DFT results

Ir(C2H4)2(acac) adsorbed on Ir(111) precovered with 5.0 C2H5 per nm², 1.61 nm² cell, acac: acetylacetonate / optB88-vdW//rev-vdW-DF2 (remark: the same calculation in rev-vdW-DF2 missed its lab check on clean surfaces; it may split as it lands; it binds differently on the clean surface) / change in adsorption energy from the clean surface (positive if weaker): 1.44 eV
SiH3SiH2 adsorbed on a (321) molybdenum surface already carrying 1.8 acetylacetonate groups per square nanometer, 1.67 nm² cell, acac: acetylacetonate / r2SCAN+rVV10//rev-vdW-DF2 (remark: the same calculation in rev-vdW-DF2 missed its lab check on clean surfaces; an adsorbate has partly split; an adsorbed state may be short-lived; the layer has a lower arrangement that the search missed; the clean surface was searched harder than the layer; the clean surface's cell may differ in width) / change in adsorption energy from the clean surface (positive if weaker): 1.15 eV
SiH2Cl2 adsorbed on Si-terminated IrSi(011) (axes b < a < c) precovered with 4.4 PF3 per nm², 1.57 nm² cell / rev-vdW-DF2 (remark: this method missed its lab check on clean surfaces; an adsorbed state may be short-lived) / change in adsorption energy from the clean surface (positive if weaker): 0.13 eV
Rh(C2H4)2(acac) adsorbed on Rh(211) precovered with 7.9 O per nm², 1.78 nm² cell, acac: acetylacetonate / rev-vdW-DF2 (remark: this method missed its lab check on clean surfaces; the surface itself rearranges; it binds differently on the clean surface) / change in adsorption energy from the clean surface (positive if weaker): 1.11 eV
Si3H8 adsorbed on Si-terminated NbSi2(10-12) precovered with 7.8 CH3 per nm², 1.53 nm² cell / RPBE//rev-vdW-DF2 (remark: the same calculation in rev-vdW-DF2 missed its lab check on clean surfaces; the surface itself rearranges; it may split as it lands; an adsorbed state may be short-lived; may include a further rebuilding of the surface; it binds differently on the clean surface) / change in adsorption energy from the clean surface (positive if weaker): 0.32 eV
AlCl3 adsorbed on Al-terminated θ-CuAl2(001) precovered with 2.2 Me-amd per nm², 1.83 nm² cell, Me-amd: N,N'-dimethylacetamidinate / optB88-vdW//rev-vdW-DF2 (remark: the same calculation in rev-vdW-DF2 missed its lab check on clean surfaces; the layer has a lower arrangement that the search missed; the clean surface's cell may differ in width) / change in adsorption energy from the clean surface (positive if weaker): -0.54 eV
AlH(CH3)2 adsorbed on Al-terminated γ-TiAl(110) precovered with 10.2 CH3 per nm², 1.37 nm² cell / rev-vdW-DF2 (remark: this method missed its lab check on clean surfaces; the surface itself rearranges; an adsorbed state may be short-lived; it may split as it lands; the layer has a lower arrangement that the search missed; may include a further rebuilding of the surface; it binds differently on the clean surface) / change in adsorption energy from the clean surface (positive if weaker): 1.08 eV
adsorbed H2O on Ru(10-15) bearing 0.6 preadsorbed 4-isopropyltoluene (p-cymene) molecules per nm², 1.69 nm² cell, cymene: p-cymene / r2SCAN+rVV10//rev-vdW-DF2 (remark: the same calculation in rev-vdW-DF2 missed its lab check on clean surfaces; the search may have missed a lower arrangement of the layer; the clean surface's cell may differ in width) / change in adsorption energy from the clean surface (positive if weaker): 0.06 eV
H2* on Al3Ta(110) (Al-terminated) with 15.8 Ta per nm² pre-adsorbed, 1.4 nm² cell / rev-vdW-DF2 (remark: this method missed its lab check on clean surfaces; an adsorbed state may be short-lived; it may split as it lands; it binds differently on the clean surface) / change in adsorption energy from the clean surface (positive if weaker): -0.34 eV
CH3 adsorbed on Al/Sc-terminated Al3Sc(111) precovered with 2.5 (MeCp) per nm², 2.03 nm² cell / RPBE//rev-vdW-DF2 (remark: the same calculation in rev-vdW-DF2 missed its lab check on clean surfaces; the surface itself rearranges; may include a further rebuilding of the surface; the clean surface's cell may differ in width) / change in adsorption energy from the clean surface (positive if weaker): 0.45 eV
AlH(CH3)2 adsorbed on a NiAl(110) surface terminated by aluminum and nickel and already carrying 2.4 cyclopentadienyl ligands per square nanometer, 1.64 nm² cell / r2SCAN+rVV10//rev-vdW-DF2 (remark: the same calculation in rev-vdW-DF2 missed its lab check on clean surfaces; the layer rearranges into a higher form than its reference, and a lower one may exist; the search may have missed a lower arrangement of the layer; the clean surface's cell may differ in width) / change in adsorption energy from the clean surface (positive if weaker): 0.04 eV
atomic H adsorbed on Ni/Si-terminated NiSi(111) precovered with 1.9 (EtCp) per nm², 1.54 nm² cell / rev-vdW-DF2 (remark: this method missed its lab check on clean surfaces; the clean surface's cell may differ in width) / change in adsorption energy from the clean surface (positive if weaker): 0.01 eV